Task: estimate the HISS result for a (001)-oriented surface of MgK2H3F (space group Immm, No. 71) (13.3 Å thin film).
Answer: conduction band minimum below the vacuum level 0.50 eV